[HSE06 + Boltzmann transport with a constant mean free path] cubic Ba4Bi3 (#220), at the r2SCAN equilibrium geometry (remark: the same calculation in r2SCAN missed its lab check; without dispersion, so weakly bound layers or chains may lie too far apart): normal Hall coefficient at 295 K (low field, negative for n-type conduction) = 16.4 ×10⁻¹⁰ m³/C
[r2SCAN + spin-orbit coupling + Boltzmann transport with a constant relaxation time] C15 RbBi2, at the r2SCAN equilibrium geometry (remark: the same calculation in r2SCAN missed its lab check on Hall coefficients for a constant mean free path; without dispersion, so weakly bound layers or chains may lie too far apart): normal Hall coefficient at 295 K (low field, negative for n-type conduction) = -0.628 ×10⁻¹⁰ m³/C
[r2SCAN + spin-orbit coupling + Boltzmann transport with a constant mean free path] cubic Zr3Au2Al (#227), at the r2SCAN equilibrium geometry (remark: the same calculation in r2SCAN missed its lab check): normal Hall coefficient at 295 K (low field, negative for n-type conduction) = 7.29 ×10⁻¹⁰ m³/C
[HSE06 + Boltzmann transport with a constant relaxation time] monoclinic Nb2Te3 (#12), r2SCAN-relaxed structure, b < c < a (remark: the same calculation in r2SCAN missed its lab check on Hall coefficients for a constant mean free path; without dispersion, so weakly bound layers or chains may lie too far apart; the mean Hall coefficient's sign depends on the scattering that is assumed; so anisotropic that a polycrystal's value can lie far from the mean): orientation-averaged normal Hall coefficient at 295 K (low field, negative for n-type conduction) = -15.3 ×10⁻¹⁰ m³/C
[PBEsol + Boltzmann transport with a constant mean free path] tetragonal Nb2OsB2 (#128), at the r2SCAN equilibrium geometry (remark: the same calculation in r2SCAN missed its lab check): low-field Hall coefficient R0 for H ∥ a at T = 295 K = 4.58 ×10⁻¹⁰ m³/C, normal Hall coefficient at 295 K in a weak magnetic field parallel to c (negative for n-type conduction) = -4.35 ×10⁻¹⁰ m³/C, orientation-averaged normal Hall coefficient at 295 K (low field, negative for n-type conduction) = 1.60 ×10⁻¹⁰ m³/C
[r2SCAN + Boltzmann transport with a constant mean free path] B2 IrAl (Pm-3m), r2SCAN structure (remark: this method missed its lab check; the mean Hall coefficient's sign depends on the scattering that is assumed): normal Hall coefficient at 295 K (low field, negative for n-type conduction) = -3.69 ×10⁻¹⁰ m³/C
[LAK + Boltzmann transport with a constant relaxation time] orthorhombic Mg5Tl2 (#72), r²SCAN meta-GGA geometry, axes labelled b, a, c from longest to shortest (remark: the same calculation in r2SCAN missed its lab check on Hall coefficients for a constant mean free path): low-field Hall coefficient R0 for H ∥ a at T = 295 K = -1.34 ×10⁻¹⁰ m³/C, ordinary Hall coefficient R0 at 295 K in a weak field parallel to b (negative for electron-like carriers) = -1.25 ×10⁻¹⁰ m³/C, normal Hall coefficient at 295 K in a weak magnetic field parallel to c (negative for n-type conduction) = 1.21 ×10⁻¹⁰ m³/C, orientation-averaged normal Hall coefficient at 295 K (low field, negative for n-type conduction) = -0.464 ×10⁻¹⁰ m³/C
[LAK + Boltzmann transport with a constant mean free path] tetragonal Ti3Pd5 (#123), at the r2SCAN equilibrium geometry (remark: the same calculation in r2SCAN missed its lab check; the lattice has imaginary phonons at 295 K in one or more functionals; the mean Hall coefficient's sign depends on the scattering that is assumed; so anisotropic that a polycrystal's value can lie far from the mean): low-field Hall coefficient R0 for H ∥ a at T = 295 K = -0.277 ×10⁻¹⁰ m³/C, normal Hall coefficient at 295 K in a weak magnetic field parallel to c (negative for n-type conduction) = 1.06 ×10⁻¹⁰ m³/C, orientation-averaged normal Hall coefficient at 295 K (low field, negative for n-type conduction) = 0.169 ×10⁻¹⁰ m³/C
[r2SCAN + Boltzmann transport with a constant relaxation time] orthorhombic YPd (#63), r2SCAN-relaxed structure, a < c < b (remark: this method missed its lab check on Hall coefficients for a constant mean free path; the mean Hall coefficient's sign depends on the scattering that is assumed; so anisotropic that a polycrystal's value can lie far from the mean): low-field Hall coefficient R0 for H ∥ a at T = 295 K = -0.590 ×10⁻¹⁰ m³/C, ordinary Hall coefficient R0 at 295 K in a weak field parallel to b (negative for electron-like carriers) = 0.283 ×10⁻¹⁰ m³/C, normal Hall coefficient at 295 K in a weak magnetic field parallel to c (negative for n-type conduction) = -0.625 ×10⁻¹⁰ m³/C, orientation-averaged normal Hall coefficient at 295 K (low field, negative for n-type conduction) = -0.311 ×10⁻¹⁰ m³/C
[r2SCAN + Boltzmann transport with a constant relaxation time] YPb3 (Pm-3m), r2SCAN structure (remark: this method missed its lab check on Hall coefficients for a constant mean free path): normal Hall coefficient at 295 K (low field, negative for n-type conduction) = 0.481 ×10⁻¹⁰ m³/C
[r2SCAN + Boltzmann transport with a constant mean free path] mitrofanovite Pt3Te4 (#166), at the r2SCAN equilibrium geometry (remark: this method missed its lab check; without dispersion, so weakly bound layers or chains may lie too far apart; so anisotropic that a polycrystal's value can lie far from the mean): low-field Hall coefficient R0 for H ∥ a at T = 295 K = 3.52 ×10⁻¹⁰ m³/C, normal Hall coefficient at 295 K in a weak magnetic field parallel to c (negative for n-type conduction) = 4.70 ×10⁻¹⁰ m³/C, orientation-averaged normal Hall coefficient at 295 K (low field, negative for n-type conduction) = 3.91 ×10⁻¹⁰ m³/C
[HSE06 + Boltzmann transport with a constant relaxation time] tetragonal ZrIn3 (#139), at the r2SCAN equilibrium geometry (remark: the same calculation in r2SCAN missed its lab check on Hall coefficients for a constant mean free path; so anisotropic that a polycrystal's value can lie far from the mean): low-field Hall coefficient R0 for H ∥ a at T = 295 K = -5.80 ×10⁻¹⁰ m³/C, normal Hall coefficient at 295 K in a weak magnetic field parallel to c (negative for n-type conduction) = -3.19 ×10⁻¹⁰ m³/C, orientation-averaged normal Hall coefficient at 295 K (low field, negative for n-type conduction) = -4.93 ×10⁻¹⁰ m³/C
[PBEsol + Boltzmann transport with a constant mean free path] ScOsB2 (Pnma), r2SCAN structure, axes b < a < c (remark: the same calculation in r2SCAN missed its lab check): low-field Hall coefficient R0 for H ∥ a at T = 295 K = -9.85 ×10⁻¹⁰ m³/C, ordinary Hall coefficient R0 at 295 K in a weak field parallel to b (negative for electron-like carriers) = 1.04 ×10⁻¹⁰ m³/C, normal Hall coefficient at 295 K in a weak magnetic field parallel to c (negative for n-type conduction) = -0.177 ×10⁻¹⁰ m³/C, orientation-averaged normal Hall coefficient at 295 K (low field, negative for n-type conduction) = -3.00 ×10⁻¹⁰ m³/C
[HSE06 + Boltzmann transport with a constant relaxation time] orthorhombic CaAuGa (#62), r²SCAN meta-GGA geometry, axes labelled c, a, b from longest to shortest (remark: the same calculation in r2SCAN missed its lab check on Hall coefficients for a constant mean free path; the mean Hall coefficient's sign depends on the scattering that is assumed): low-field Hall coefficient R0 for H ∥ a at T = 295 K = 3.38 ×10⁻¹⁰ m³/C, ordinary Hall coefficient R0 at 295 K in a weak field parallel to b (negative for electron-like carriers) = -2.30 ×10⁻¹⁰ m³/C, normal Hall coefficient at 295 K in a weak magnetic field parallel to c (negative for n-type conduction) = 0.164 ×10⁻¹⁰ m³/C, orientation-averaged normal Hall coefficient at 295 K (low field, negative for n-type conduction) = 0.415 ×10⁻¹⁰ m³/C
[LAK + Boltzmann transport with a constant relaxation time] tetragonal lanthanum dicarbide (#139), at the r2SCAN equilibrium geometry (remark: the same calculation in r2SCAN missed its lab check on Hall coefficients for a constant mean free path): low-field Hall coefficient R0 for H ∥ a at T = 295 K = -3.11 ×10⁻¹⁰ m³/C, normal Hall coefficient at 295 K in a weak magnetic field parallel to c (negative for n-type conduction) = -2.30 ×10⁻¹⁰ m³/C, orientation-averaged normal Hall coefficient at 295 K (low field, negative for n-type conduction) = -2.84 ×10⁻¹⁰ m³/C
[r2SCAN + Boltzmann transport with a constant relaxation time] orthorhombic HfWSi (#62), r²SCAN meta-GGA geometry, axes labelled c, a, b from longest to shortest (remark: this method missed its lab check on Hall coefficients for a constant mean free path; a component's sign depends on the scattering that is assumed): low-field Hall coefficient R0 for H ∥ a at T = 295 K = -1.37 ×10⁻¹⁰ m³/C, ordinary Hall coefficient R0 at 295 K in a weak field parallel to b (negative for electron-like carriers) = -6.09 ×10⁻¹⁰ m³/C, normal Hall coefficient at 295 K in a weak magnetic field parallel to c (negative for n-type conduction) = 0.240 ×10⁻¹⁰ m³/C, orientation-averaged normal Hall coefficient at 295 K (low field, negative for n-type conduction) = -2.40 ×10⁻¹⁰ m³/C
[PBEsol + Boltzmann transport with a constant mean free path] monoclinic Sc3RuC4 (#12), r2SCAN-relaxed structure, b < c < a (remark: the same calculation in r2SCAN missed its lab check; the mean Hall coefficient's sign depends on the scattering that is assumed; so anisotropic that a polycrystal's value can lie far from the mean): orientation-averaged normal Hall coefficient at 295 K (low field, negative for n-type conduction) = -1.99 ×10⁻¹⁰ m³/C
[HSE06 + Boltzmann transport with a constant relaxation time] orthorhombic TaPt3 (#59), r2SCAN-relaxed structure, a < c < b (remark: the same calculation in r2SCAN missed its lab check on Hall coefficients for a constant mean free path; so anisotropic that a polycrystal's value can lie far from the mean): low-field Hall coefficient R0 for H ∥ a at T = 295 K = 7.56 ×10⁻¹⁰ m³/C, ordinary Hall coefficient R0 at 295 K in a weak field parallel to b (negative for electron-like carriers) = 1.66 ×10⁻¹⁰ m³/C, normal Hall coefficient at 295 K in a weak magnetic field parallel to c (negative for n-type conduction) = 2.31 ×10⁻¹⁰ m³/C, orientation-averaged normal Hall coefficient at 295 K (low field, negative for n-type conduction) = 3.84 ×10⁻¹⁰ m³/C
[LAK + Boltzmann transport with a constant mean free path] CsCl-type CaCd, at the r2SCAN equilibrium geometry (remark: the same calculation in r2SCAN missed its lab check): normal Hall coefficient at 295 K (low field, negative for n-type conduction) = 0.422 ×10⁻¹⁰ m³/C
[r2SCAN + spin-orbit coupling + Boltzmann transport with a constant relaxation time] orthorhombic YPtSn (#62), r²SCAN meta-GGA geometry, axes labelled c, a, b from longest to shortest (remark: the same calculation in r2SCAN missed its lab check on Hall coefficients for a constant mean free path; a component's sign depends on the scattering that is assumed; so anisotropic that a polycrystal's value can lie far from the mean): low-field Hall coefficient R0 for H ∥ a at T = 295 K = 8.48 ×10⁻¹⁰ m³/C, ordinary Hall coefficient R0 at 295 K in a weak field parallel to b (negative for electron-like carriers) = 0.157 ×10⁻¹⁰ m³/C, normal Hall coefficient at 295 K in a weak magnetic field parallel to c (negative for n-type conduction) = 4.77 ×10⁻¹⁰ m³/C, orientation-averaged normal Hall coefficient at 295 K (low field, negative for n-type conduction) = 4.47 ×10⁻¹⁰ m³/C
[HSE06 + Boltzmann transport with a constant mean free path] HfCo2Si2 (I4/mmm), r2SCAN structure (remark: the same calculation in r2SCAN missed its lab check; a component's sign depends on the scattering that is assumed): low-field Hall coefficient R0 for H ∥ a at T = 295 K = 0.314 ×10⁻¹⁰ m³/C, normal Hall coefficient at 295 K in a weak magnetic field parallel to c (negative for n-type conduction) = -0.010 ×10⁻¹⁰ m³/C, orientation-averaged normal Hall coefficient at 295 K (low field, negative for n-type conduction) = 0.206 ×10⁻¹⁰ m³/C
[r2SCAN + Boltzmann transport with a constant mean free path] D019 MoIr3, at the r2SCAN equilibrium geometry (remark: this method missed its lab check; a component's sign depends on the scattering that is assumed; the bands' parts of the mean Hall coefficient nearly cancel, so unequal scattering could change even its sign): low-field Hall coefficient R0 for H ∥ a at T = 295 K = -0.286 ×10⁻¹⁰ m³/C, normal Hall coefficient at 295 K in a weak magnetic field parallel to c (negative for n-type conduction) = 1.93 ×10⁻¹⁰ m³/C, orientation-averaged normal Hall coefficient at 295 K (low field, negative for n-type conduction) = 0.451 ×10⁻¹⁰ m³/C
[r2SCAN + Boltzmann transport with a constant mean free path] cubic rhodium ditelluride (#205), at the r2SCAN equilibrium geometry (remark: this method missed its lab check): normal Hall coefficient at 295 K (low field, negative for n-type conduction) = -1.83 ×10⁻¹⁰ m³/C
[r2SCAN + Boltzmann transport with a constant relaxation time] TiP-type hafnium phosphide, at the r2SCAN equilibrium geometry (remark: this method missed its lab check on Hall coefficients for a constant mean free path): low-field Hall coefficient R0 for H ∥ a at T = 295 K = -18.1 ×10⁻¹⁰ m³/C, normal Hall coefficient at 295 K in a weak magnetic field parallel to c (negative for n-type conduction) = -6.39 ×10⁻¹⁰ m³/C, orientation-averaged normal Hall coefficient at 295 K (low field, negative for n-type conduction) = -14.2 ×10⁻¹⁰ m³/C
[r2SCAN + Boltzmann transport with a constant relaxation time] orthorhombic niobium subcarbide (#62), r2SCAN-relaxed structure, b < c < a (remark: this method missed its lab check on Hall coefficients for a constant mean free path): low-field Hall coefficient R0 for H ∥ a at T = 295 K = -11.6 ×10⁻¹⁰ m³/C, ordinary Hall coefficient R0 at 295 K in a weak field parallel to b (negative for electron-like carriers) = -50.1 ×10⁻¹⁰ m³/C, normal Hall coefficient at 295 K in a weak magnetic field parallel to c (negative for n-type conduction) = -19.3 ×10⁻¹⁰ m³/C, orientation-averaged normal Hall coefficient at 295 K (low field, negative for n-type conduction) = -27.0 ×10⁻¹⁰ m³/C
[r2SCAN + spin-orbit coupling + Boltzmann transport with a constant relaxation time] tetragonal Ta5Ga3 (#140), at the r2SCAN equilibrium geometry (remark: the same calculation in r2SCAN missed its lab check on Hall coefficients for a constant mean free path; so anisotropic that a polycrystal's value can lie far from the mean): low-field Hall coefficient R0 for H ∥ a at T = 295 K = 8.42 ×10⁻¹⁰ m³/C, normal Hall coefficient at 295 K in a weak magnetic field parallel to c (negative for n-type conduction) = 5.72 ×10⁻¹⁰ m³/C, orientation-averaged normal Hall coefficient at 295 K (low field, negative for n-type conduction) = 7.52 ×10⁻¹⁰ m³/C
[r2SCAN + spin-orbit coupling + Boltzmann transport with a constant relaxation time] orthorhombic KAu3Sn3 (#59), relaxed using the r2SCAN functional, a the shortest axis and c the longest (remark: the same calculation in r2SCAN missed its lab check on Hall coefficients for a constant mean free path): low-field Hall coefficient R0 for H ∥ a at T = 295 K = 2.85 ×10⁻¹⁰ m³/C, ordinary Hall coefficient R0 at 295 K in a weak field parallel to b (negative for electron-like carriers) = -0.782 ×10⁻¹⁰ m³/C, normal Hall coefficient at 295 K in a weak magnetic field parallel to c (negative for n-type conduction) = -2.81 ×10⁻¹⁰ m³/C, orientation-averaged normal Hall coefficient at 295 K (low field, negative for n-type conduction) = -0.245 ×10⁻¹⁰ m³/C
[PBEsol + Boltzmann transport with a constant mean free path] Y2Ni12P7 (P-6), r2SCAN structure (remark: the same calculation in r2SCAN missed its lab check; so anisotropic that a polycrystal's value can lie far from the mean): low-field Hall coefficient R0 for H ∥ a at T = 295 K = 1.31 ×10⁻¹⁰ m³/C, normal Hall coefficient at 295 K in a weak magnetic field parallel to c (negative for n-type conduction) = 12.4 ×10⁻¹⁰ m³/C, orientation-averaged normal Hall coefficient at 295 K (low field, negative for n-type conduction) = 5.02 ×10⁻¹⁰ m³/C
[PBEsol + Boltzmann transport with a constant mean free path] CsCl-type ScAl, at the r2SCAN equilibrium geometry (remark: the same calculation in r2SCAN missed its lab check): normal Hall coefficient at 295 K (low field, negative for n-type conduction) = -0.888 ×10⁻¹⁰ m³/C
[r2SCAN + Boltzmann transport with a constant mean free path] tetragonal ZrGeTe (#129), at the r2SCAN equilibrium geometry (remark: this method missed its lab check; so anisotropic that a polycrystal's value can lie far from the mean): low-field Hall coefficient R0 for H ∥ a at T = 295 K = -19.9 ×10⁻¹⁰ m³/C, normal Hall coefficient at 295 K in a weak magnetic field parallel to c (negative for n-type conduction) = 1.66 ×10⁻¹⁰ m³/C, orientation-averaged normal Hall coefficient at 295 K (low field, negative for n-type conduction) = -12.7 ×10⁻¹⁰ m³/C
[HSE06 + Boltzmann transport with a constant relaxation time] tetragonal PtTl2 (#140), at the r2SCAN equilibrium geometry (remark: the same calculation in r2SCAN missed its lab check on Hall coefficients for a constant mean free path; a component's sign depends on the scattering that is assumed): low-field Hall coefficient R0 for H ∥ a at T = 295 K = 1.45 ×10⁻¹⁰ m³/C, normal Hall coefficient at 295 K in a weak magnetic field parallel to c (negative for n-type conduction) = -1.74 ×10⁻¹⁰ m³/C, orientation-averaged normal Hall coefficient at 295 K (low field, negative for n-type conduction) = 0.384 ×10⁻¹⁰ m³/C
[r2SCAN + spin-orbit coupling + Boltzmann transport with a constant mean free path] tetragonal Ca5Hg3 (#140), at the r2SCAN equilibrium geometry (remark: the same calculation in r2SCAN missed its lab check): low-field Hall coefficient R0 for H ∥ a at T = 295 K = -4.65 ×10⁻¹⁰ m³/C, normal Hall coefficient at 295 K in a weak magnetic field parallel to c (negative for n-type conduction) = -2.34 ×10⁻¹⁰ m³/C, orientation-averaged normal Hall coefficient at 295 K (low field, negative for n-type conduction) = -3.88 ×10⁻¹⁰ m³/C